First-principles data

formula, symmetry, system, theory, result
CuIrSiS₄, Imma, -, r²SCAN, mean atoms-in-molecules (AIM) basin volume for Cu 14.0 Å^3; mean atoms-in-molecules (AIM) basin volume for Si 6.2 Å^3; mean atoms-in-molecules (AIM) basin volume for Ir 15.3 Å^3; mean atoms-in-molecules (AIM) basin volume for S 20.2 Å^3
Li₄FeTeO₆, C2, -, HSE06, calculated energy gap 2.4 eV
PdTa₄S₈, P6₃/mmc, -, r²SCAN, free-carrier plasma frequency 1.76 eV; RMS Fermi velocity 2.22 ×10⁵ m/s; ρλ 37.3 ×10⁻¹⁶ Ω m²; smallest principal plasma frequency 1.73 eV; plasma frequency along the direction where it is highest 1.80 eV; ρ × λ (best axis) 35.0 ×10⁻¹⁶ Ω m²
Ag₄TeSe₂, P1, -, r²SCAN, calculated energy gap 0.5 eV
TmV₆Sn₆, P6/mmm, 119Sn Mössbauer spectrum, r²SCAN, mean IS (vs. CaSnO₃ or SnO₂) 1.78 mm/s
Li₄MnWO₆, C2, -, r2SCAN+U, conduction-band density-of-states effective mass 3.2 m0; effective density of states for electrons at T = 300 K 1.4e+20 per cm³; energy distance to the next-lowest conduction band with the same spin orientation 0.20 eV; spin splitting between the conduction band edges 0.02 eV; hole effective mass m_p* 10 m0; density of states effective mass of holes 8.9 m0
C₂₀H₃₆I₂N₄NiO₂, P1̄, -, r2SCAN+rVV10, mean atoms-in-molecules (AIM) basin volume for N 10.8 Å^3; mean atoms-in-molecules (AIM) basin volume for H 6.7 Å^3; mean atoms-in-molecules (AIM) basin volume for Ni 14.1 Å^3; mean atoms-in-molecules (AIM) basin volume for C 8.7 Å^3; mean atoms-in-molecules (AIM) basin volume for O 13.5 Å^3; mean atoms-in-molecules (AIM) basin volume for I 47.6 Å^3
Mg₆MnS₈, Fm3̄m, -, r²SCAN, EFG V_zz (Mg) 0.24 ×10²¹ V/m²; η of the EFG at Mg 0.42; absolute value of the nuclear quadrupole coupling constant of magnesium 1.18 MHz; frequency of the uppermost Mg NQR line 0.342 MHz; EFG V_zz (Mn) 0.00 ×10²¹ V/m²
TiW, P2₁/m, -, r²SCAN, unscreened Drude plasma frequency ħω_p 5.23 eV; minimum unscreened plasma energy over polarizations 4.99 eV; position of the lowest plasmon resonance 10.15 eV; percentage of solar radiation absorbed by an opaque slab 38 %; daylight transmission at 10 nm thickness 23 %; width of the hyperbolic frequency range 0.00 eV
K₂Cu(C₂O₄)₂·4H₂O, P2₁/c, -, r2SCAN+rVV10, C46 0.4 GPa
BiIn2S4, Imma, -, r2SCAN+rVV10, bulk resistivity times mean free path along the axis where the product is largest 40.4 ×10⁻¹⁶ Ω m²
Ba2Co2Ge2N, P-1, -, r²SCAN, bulk resistivity times mean free path along the axis where the product is largest 97.4 ×10⁻¹⁶ Ω m²
YNiPb, Pnma, -, r²SCAN, d_NN(Ni–Pb) 2.62 angstrom; d_NN(Y–Ni) 3.03 angstrom
TaRu₇, P6̄m2, -, r²SCAN, CIE L* 87; color coordinate a* -1; b* coordinate in CIELAB colour space 2; metric chroma C*_ab 2
Mg₈Sn₄Bi, Pm3̄m, -, r²SCAN, avg. Bader charge (Mg) 1.47 e; avg. Bader charge (Sn) -2.61 e; avg. Bader charge (Bi) -1.36 e
Rh₆InGa₅, Cmmm, -, r²SCAN, imaginary part of the interband dielectric function at 3 eV 12; imaginary part of the interband dielectric function at 5 eV 4.7